Calculated properties

crystal	space group	system	functional	remark	result
AlCuY	P-62m, No. 189	neutral Cu vacancy (VCu) (next to 6 Al and 3 Y), vs. pure elements, 27 atoms/cell	DFT-HSE06	doubtful: it includes the strain energy of another functional's geometry	formation energy 1.44 eV
ZnAuSc	P-62m, No. 189	-	DFT-HSE06	-	density of states within about 0.4 eV of the Fermi level 0.526 states/eV per atom
IrTaSi	Pnma, No. 62	Ag at the Ir position (AgIr), 12.5% Ag doping	r2SCAN+rVV10+SOC	-	density of states within about 0.4 eV of the Fermi level 0.345 states/eV per atom
Ga7As6Sb	Cm	neutral As vacancy (site 6 of 6), 42-atom cell, from the pure elements	PET-OMat-S (machine-learned potential)	-	formation energy 2.89 eV
La3SiC2O9F3	Amm2, No. 38	-	DFT-r2SCAN	-	density 4.750 g/cm³; mean distance to the nearest neighbour 1.704 Å; lattice constant a 5.112 Å; lattice constant b 12.30 Å; lattice constant c 7.449 Å; mean distance from C to its 3 nearest neighbours 1.294 Å
VZrGe	I4/mmm, No. 139	-	DFT-r2SCAN	-	density of states within about 0.2 eV of the Fermi level 0.495 states/eV per atom
Ag2TeI4	I4/m, No. 87	(100) surface plane, film thickness 4.0 Å	DFT-HSE06	-	calculated band gap 0.00 eV
AuTi6As2	P31m, No. 157	neutral As vacancy (VAs), supercell of 27 atoms	DFT-HSE06	-	density of states within about 0.4 eV of the Fermi level 0.665 states/eV per atom
CaSr4O5	I4/m, No. 87	Cu at the Ca position (CuCa), 1 out of 4	r2SCAN+D3(BJ)-ATM	-	net spin moment of the cell 1 μB; largest spin moment on one atom 0.611 μB
HfSeTe	P3m1, No. 156	Bi at the Se position (BiSe) (site 1 of 4), 1 out of 16	HSE06+D3(BJ)	-	substitution energy 2.95 eV
Co2WNb2Ti	I4mm, No. 107	-	HSEsol	doubtful: it includes the strain energy of another functional's geometry	energy of mixing from Ti3WCo2 and Nb3WCo2 in the P4/mmm structure 260.5 meV/atom
Sc2S2BrI	Pmm2, No. 25	2D form, 1L	HSE06+D3	doubtful	electron effective mass 0.87 m_e